{"formula": "C6H8O4Zn", "sg": "P2/c", "xc": "HSE06 hybrid DFT", "calculated direct band gap [eV]": 6.96, "calculated band gap with SOC [eV]": 6.87}